Calculated properties

1. ZnEt2 adsorbed on bare β-Ga2O3(010), coverage 0.73 per nm², intact: r2SCAN+rVV10 (remark: the surface is metastable, as it has a lower form; at best metastable, as a reacted form is lower in r2SCAN+rVV10) deformation energy of the surface 1.30 eV, deformation energy of the adsorbate 1.99 eV, interaction energy of the deformed adsorbate and surface -5.75 eV, nonlocal dispersion term of the adsorption energy -0.50 eV
2. SiH4 adsorbed on bare W(110), coverage 0.88 per nm², intact: r2SCAN+rVV10 (remark: partly dissociated, with a bond stretched by over 18%; at best metastable, as a reacted form is lower in r2SCAN+rVV10) deformation energy of the surface 0.18 eV, deformation energy of the adsorbate 2.65 eV, interaction energy of the deformed adsorbate and surface -5.97 eV, nonlocal dispersion term of the adsorption energy -0.30 eV, zero-point energy change on adsorption -0.02 eV, highest harmonic wavenumber of the adsorbate 2231 cm-1
3. atomic O adsorbed on fluorinated MgO(111), with 13.1 bridging F per nm², coverage 1.09 per nm²: r2SCAN+rVV10 (remark: a bond of the surface opens) deformation energy of the surface 3.38 eV, interaction energy of the deformed adsorbate and surface -3.90 eV, nonlocal dispersion term of the adsorption energy -0.09 eV, zero-point energy change on adsorption 0.11 eV, highest harmonic wavenumber of the adsorbate 1121 cm-1
4. AlHMe2 adsorbed on Si(100)-(2×1), with one Cl on each dimer atom, coverage 0.85 per nm², intact: r2SCAN+rVV10 (remark: at best metastable, as a reacted form is lower in r2SCAN+rVV10) deformation energy of the surface 0.25 eV, deformation energy of the adsorbate 0.07 eV, interaction energy of the deformed adsorbate and surface -0.75 eV, nonlocal dispersion term of the adsorption energy -0.29 eV
5. TaCl5 on a hydroxylated hexagonal La2O3(0001) slab with 10.0 surface OH per nm², coverage 0.83 per nm², intact: r2SCAN+rVV10 (remark: one of several forms of this termination; the surface is metastable, as it has a lower form; a bond of the surface opens) deformation energy of the surface 2.42 eV, deformation energy of the adsorbate 1.74 eV, interaction energy of the deformed adsorbate and surface -8.32 eV, nonlocal dispersion term of the adsorption energy -0.56 eV, zero-point energy change on adsorption 0.01 eV, highest harmonic wavenumber of the adsorbate 357 cm-1
6. SiH3(NMe2) adsorbed on amorphous Si3N4 with 4.3 NH2 and 4.3 NH per nm², coverage 0.86 per nm², intact: r2SCAN+rVV10 (remark: one small patch, and a learned potential made the glass; the surface is metastable, as it has a lower form) deformation energy of the surface 0.07 eV, deformation energy of the adsorbate 0.11 eV, interaction energy of the deformed adsorbate and surface -0.77 eV, nonlocal dispersion term of the adsorption energy -0.34 eV
7. Sn(NMe2)4 adsorbed on amorphous SiO2 with 4.1 OH per nm², coverage 0.69 per nm², intact: r2SCAN+rVV10 (remark: one small patch, and a learned potential made the glass; the surface is metastable, as it has a lower form; at best metastable, as a reacted form is lower in r2SCAN+rVV10) deformation energy of the surface 0.69 eV, deformation energy of the adsorbate 0.17 eV, interaction energy of the deformed adsorbate and surface -2.46 eV, nonlocal dispersion term of the adsorption energy -0.57 eV
8. InMe3 adsorbed on 4H-SiC(0001), with one H on each top Si atom, coverage 1.02 per nm², intact: r2SCAN+rVV10 deformation energy of the surface 0.01 eV, deformation energy of the adsorbate 0.02 eV, interaction energy of the deformed adsorbate and surface -0.44 eV, nonlocal dispersion term of the adsorption energy -0.30 eV
9. iPrOH adsorbed on TiN(111), with a full layer of O in the places of the next N, coverage 1.08 per nm², intact: r2SCAN+rVV10 (remark: an idealized termination; a bond of the surface opens) deformation energy of the surface 1.41 eV, deformation energy of the adsorbate 0.08 eV, interaction energy of the deformed adsorbate and surface -2.14 eV, nonlocal dispersion term of the adsorption energy -0.22 eV
10. Ru(EtCp)2 adsorbed on fluorinated monoclinic HfO2(-111), with 18.3 F per nm², coverage 0.76 per nm², intact: r2SCAN+rVV10 (remark: the surface is metastable, as it has a lower form; a bond of the surface opens) deformation energy of the surface 0.12 eV, deformation energy of the adsorbate 0.02 eV, interaction energy of the deformed adsorbate and surface -0.90 eV, nonlocal dispersion term of the adsorption energy -0.55 eV
11. atomic F adsorbed on a free monolayer of h-BN, coverage 0.74 per nm²: r2SCAN+rVV10 (remark: the gap nearly closes, so it's sensitive to the cell and method) deformation energy of the surface 1.77 eV, interaction energy of the deformed adsorbate and surface -3.38 eV, nonlocal dispersion term of the adsorption energy -0.06 eV, zero-point energy change on adsorption 0.07 eV, highest harmonic wavenumber of the adsorbate 922 cm-1
12. SbMe3 adsorbed on hydroxylated α-Al2O3(0001), with 15.3 bridging OH per nm², coverage 0.73 per nm², intact: r2SCAN+rVV10 deformation energy of the surface 0.04 eV, deformation energy of the adsorbate 0.01 eV, interaction energy of the deformed adsorbate and surface -0.62 eV, nonlocal dispersion term of the adsorption energy -0.31 eV
13. SiMe3(OEt) adsorbed on bare RuO2(110), coverage 0.85 per nm², intact: r2SCAN+rVV10 (remark: the slab's magnetism is unchecked; the slab's magnetism is probably much exaggerated) deformation energy of the surface 0.15 eV, deformation energy of the adsorbate 0.55 eV, interaction energy of the deformed adsorbate and surface -2.73 eV, nonlocal dispersion term of the adsorption energy -0.76 eV
14. SF6 on clean InP(110), coverage 0.68 per nm², intact: r2SCAN+rVV10 (remark: at best metastable, as a reacted form is lower in r2SCAN+rVV10) deformation energy of the surface 0.00 eV, deformation energy of the adsorbate 0.01 eV, interaction energy of the deformed adsorbate and surface -0.32 eV, nonlocal dispersion term of the adsorption energy -0.21 eV
15. SO2 on hydroxylated monoclinic ZrO2(-111) with 4.5 bridging OH per nm², coverage 0.75 per nm², intact: r2SCAN+rVV10 (remark: a bond of the surface opens) deformation energy of the surface 2.22 eV, deformation energy of the adsorbate 0.45 eV, interaction energy of the deformed adsorbate and surface -4.54 eV, nonlocal dispersion term of the adsorption energy -0.31 eV, zero-point energy change on adsorption 0.08 eV, highest harmonic wavenumber of the adsorbate 985 cm-1
16. HCl on the bare aluminum (111) surface, coverage 0.91 per nm², intact: r2SCAN+rVV10 (remark: at best metastable, as a reacted form is lower in r2SCAN+rVV10) deformation energy of the surface 0.00 eV, deformation energy of the adsorbate 0.01 eV, interaction energy of the deformed adsorbate and surface -0.20 eV, nonlocal dispersion term of the adsorption energy -0.08 eV, zero-point energy change on adsorption 0.00 eV, highest harmonic wavenumber of the adsorbate 2635 cm-1
17. (benzene)(1,3-cyclohexadiene)ruthenium adsorbed on bare Mo(110), coverage 0.89 per nm², intact: r2SCAN+rVV10 (remark: partly dissociated, with a bond stretched by over 18%) deformation energy of the surface 0.57 eV, deformation energy of the adsorbate 7.35 eV, interaction energy of the deformed adsorbate and surface -11.66 eV, nonlocal dispersion term of the adsorption energy -1.25 eV
18. AlCl3 on clean In0.5Ga0.5As(110), coverage 0.69 per nm², intact: r2SCAN+rVV10 (remark: the alloy is an ordered stand-in) deformation energy of the surface 0.45 eV, deformation energy of the adsorbate 1.06 eV, interaction energy of the deformed adsorbate and surface -3.69 eV, nonlocal dispersion term of the adsorption energy -0.35 eV, zero-point energy change on adsorption 0.02 eV, highest harmonic wavenumber of the adsorbate 538 cm-1
19. HfCp2Me2 adsorbed on bare β-Mo2N(001), coverage 0.69 per nm², intact: r2SCAN+rVV10 (remark: partly dissociated, with a bond stretched by over 18%; the surface is metastable, as it has a lower form) deformation energy of the surface 0.96 eV, deformation energy of the adsorbate 6.80 eV, interaction energy of the deformed adsorbate and surface -10.29 eV, nonlocal dispersion term of the adsorption energy -1.29 eV
20. pyridine adsorbed on fluorinated bixbyite Y2O3(111), with 3.1 bridging F per nm², coverage 0.52 per nm², intact: r2SCAN+rVV10 deformation energy of the surface 0.13 eV, deformation energy of the adsorbate 0.02 eV, interaction energy of the deformed adsorbate and surface -1.51 eV, nonlocal dispersion term of the adsorption energy -0.40 eV
21. SiH3(NMe2) adsorbed on fluorinated anatase TiO2(101), with 5.2 terminal F and 5.2 bridging F per nm², coverage 0.86 per nm², intact: r2SCAN+rVV10 (remark: the gap nearly closes, so it's sensitive to the cell and method) deformation energy of the surface 0.13 eV, deformation energy of the adsorbate 0.07 eV, interaction energy of the deformed adsorbate and surface -0.83 eV, nonlocal dispersion term of the adsorption energy -0.29 eV
22. acetylacetone (enol) adsorbed on Ge(100)-(2×1), with one Cl on each dimer atom, coverage 0.78 per nm², intact: r2SCAN+rVV10 deformation energy of the surface 0.00 eV, deformation energy of the adsorbate 0.01 eV, interaction energy of the deformed adsorbate and surface -0.39 eV, nonlocal dispersion term of the adsorption energy -0.25 eV
23. SiMe3(NHSiMe3) adsorbed on a free monolayer of MoS2, with one top S in 16 missing, coverage 0.72 per nm², intact: r2SCAN+rVV10 deformation energy of the surface 0.00 eV, deformation energy of the adsorbate 0.01 eV, interaction energy of the deformed adsorbate and surface -0.63 eV, nonlocal dispersion term of the adsorption energy -0.50 eV
24. EtCOOH adsorbed on Ir(111), with a quarter layer of O in fcc hollows (2×2), coverage 0.98 per nm², intact: r2SCAN+rVV10 (remark: at best metastable, as a reacted form is lower in r2SCAN+rVV10) deformation energy of the surface 0.09 eV, deformation energy of the adsorbate 0.21 eV, interaction energy of the deformed adsorbate and surface -1.62 eV, nonlocal dispersion term of the adsorption energy -0.41 eV
25. SiH3 adsorbed on a bare TiSi2 (C54) (001) slab, coverage 0.64 per nm², intact: r2SCAN+rVV10 (remark: the thin slab distorts; the surface is metastable, as it has a lower form) deformation energy of the surface 0.33 eV, deformation energy of the adsorbate 2.58 eV, interaction energy of the deformed adsorbate and surface -5.86 eV, nonlocal dispersion term of the adsorption energy -0.21 eV, zero-point energy change on adsorption 0.06 eV, highest harmonic wavenumber of the adsorbate 2200 cm-1
26. O3 on clean Si0.5Ge0.5(100)-p(2×2) with buckled dimers, coverage 0.82 per nm², intact: r2SCAN+rVV10 (remark: one random arrangement of the alloy; at best metastable, as a reacted form is lower in r2SCAN+rVV10) deformation energy of the surface 0.52 eV, deformation energy of the adsorbate 1.60 eV, interaction energy of the deformed adsorbate and surface -6.63 eV, nonlocal dispersion term of the adsorption energy -0.15 eV, zero-point energy change on adsorption 0.03 eV, highest harmonic wavenumber of the adsorbate 889 cm-1
27. acetylacetone (enol) adsorbed on fluorinated rutile SnO2(110), with 4.7 terminal F and 4.7 bridging F per nm², coverage 0.78 per nm², intact: r2SCAN+rVV10 deformation energy of the surface 1.08 eV, deformation energy of the adsorbate 0.37 eV, interaction energy of the deformed adsorbate and surface -2.47 eV, nonlocal dispersion term of the adsorption energy -0.39 eV
28. Cl2 adsorbed on hydroxylated wurtzite ZnO(10-10), with 3.0 terminal OH, 3.0 bridging OH and 3.0 H2O per nm², coverage 0.75 per nm², intact: r2SCAN+rVV10 deformation energy of the surface 0.35 eV, deformation energy of the adsorbate 0.14 eV, interaction energy of the deformed adsorbate and surface -1.00 eV, nonlocal dispersion term of the adsorption energy -0.21 eV, zero-point energy change on adsorption 0.02 eV, highest harmonic wavenumber of the adsorbate 375 cm-1
29. SiH4 on the bare rhenium (0001) surface, coverage 0.95 per nm², intact: r2SCAN+rVV10 (remark: partly dissociated, with a bond stretched by over 18%) deformation energy of the surface 0.20 eV, deformation energy of the adsorbate 2.14 eV, interaction energy of the deformed adsorbate and surface -5.47 eV, nonlocal dispersion term of the adsorption energy -0.32 eV, zero-point energy change on adsorption -0.01 eV, highest harmonic wavenumber of the adsorbate 2229 cm-1
30. CF2 adsorbed on Ru(0001), with a full layer of H in fcc hollows, coverage 0.99 per nm², intact: r2SCAN+rVV10 (remark: at best metastable, as a reacted form is lower in r2SCAN+rVV10; a bond of the surface opens) deformation energy of the surface 1.39 eV, deformation energy of the adsorbate 0.12 eV, interaction energy of the deformed adsorbate and surface -3.18 eV, nonlocal dispersion term of the adsorption energy -0.23 eV, zero-point energy change on adsorption 0.08 eV, highest harmonic wavenumber of the adsorbate 1045 cm-1
31. RuO4 adsorbate on a clean amorphous InGaZnO4 substrate, coverage 0.86 per nm², intact: r2SCAN+rVV10 (remark: one small patch, and a learned potential made the glass) deformation energy of the surface 0.85 eV, deformation energy of the adsorbate 2.02 eV, interaction energy of the deformed adsorbate and surface -4.17 eV, nonlocal dispersion term of the adsorption energy -0.45 eV, zero-point energy change on adsorption 0.04 eV, highest harmonic wavenumber of the adsorbate 970 cm-1
32. acetylacetone (enol) adsorbed on bare α-MoO3(010), coverage 0.77 per nm², intact: r2SCAN+rVV10 deformation energy of the surface 0.06 eV, deformation energy of the adsorbate 0.02 eV, interaction energy of the deformed adsorbate and surface -0.55 eV, nonlocal dispersion term of the adsorption energy -0.31 eV